{"compound": "alpha-GaN", "system": "lithium incorporated on the gallium sublattice neighboring manganese incorporated on the gallium sublattice, charge +1, spin 1/2, about Cs symmetry, nucleus: Ga with 4 N at 1.93 to 1.95 Å, 5.19 Å from the atom with the most spin", "method": "DD-PBE0 on HSE06 geometries", "remark": "the ground state is unsure; may not be the lowest state of this charge; may be spin-contaminated", "⁶⁹Ga nuclear quadrupole coupling eQV_zz/h [MHz]": 12.0, "integrated spin magnetization in the atom's Voronoi volume [electrons]": 0.004}